DFT results

Within DFT-r2SCAN, the O-site N dopant in a-InGaZnO$_{4}$ (270 K/ps quench) (charge +1, as N bonded to an O, with O bonded to Zn at 2.05 Å, In at 2.19 Å, and N bonded to Ga at 1.97 Å, In at 2.16 Å, In at 2.24 Å) (remark: a learned potential made the glass) is found to have an O–N distance of 1.491 Å, a highest harmonic frequency from a partial Hessian of the defect atoms only of 821 1/cm, a Bader partial charge on that oxygen of -0.85 e and a Bader partial charge on that nitrogen of -0.89 e.